First-principles data

As1 Co6 P1 (space group #5), (010) in-plane biaxial strain of -1% by PET-OMat-S (machine-learned potential) => energy relative to the unstrained cell 1.747 meV/atom, mean in-plane stress, positive in tension -2.502 GPa
Ca1 O2 Zn1 (space group #115), (001) in-plane biaxial strain of +0.75% by rigid-ion Morse (force field) (remark: doubtful: it relaxed to a cell whose proportions differ from the given one's by over 8%) => energy relative to the unstrained cell 1.309 meV/atom, mean in-plane stress, positive in tension 2.272 GPa
Nb4 S3 Se5 (space group #156), (0001) in-plane biaxial strain of -1.5% by GFN1-xTB (tight binding) => energy relative to the unstrained cell 2.483 meV/atom, mean in-plane stress, positive in tension -1.910 GPa
Hf2SSe2Te, sheet, +0.8% biaxial strain in its plane by MACE-MPA-0 (machine-learned potential) => energy relative to the unstrained cell 1.137 meV/atom, mean in-plane stress, positive in tension 0.533 N/m
H (hydrogen) (space group #65), applied [010]–[100] shear of +0.75% by LDA (remark: doubtful: this method may have relaxed the cell to another structure than the given one) => energy relative to the unstrained cell 0.319 meV/atom, shear stress 0.329 GPa
N2 S1 Se1 Sn1 (space group #119), uniaxial [110] strain of -1% by PET-MAD-S 1.6 (machine-learned potential) => energy relative to the unstrained cell 0.914 meV/atom, uniaxial stress, positive in tension -1.688 GPa
KCd4P3 (space group R-3m), +3% biaxial strain in the (0001) plane by r2SCAN => energy relative to the unstrained cell 15.08 meV/atom, mean in-plane stress, positive in tension 3.099 GPa
Ga1 Li1 P2 Sr1 (space group #119), uniaxial [110] strain of +2% by WC => energy relative to the unstrained cell 1.811 meV/atom, uniaxial stress, positive in tension 1.510 GPa